Simulation summary

Q: What does r2SCAN+rVV10 give for the reaction Ru(dmbd)(CO)3 → Ru(dmbd)(CO)2* + CO* (Ru(dmbd)(CO)3 = tricarbonyl(2,3-dimethylbutadiene)ruthenium) at a full inhibitor layer of ethanol (bound by EtOH → C2H5O* + ½ H2; 6.7 per nm²) on clean TiN(100) (1.78 nm² cell) (remark: an unconfirmed saddle)?
A: The reacting Ru-C distance at the transition state is 3.30 Å and the reacting C-Ti distance at the transition state is 3.47 Å.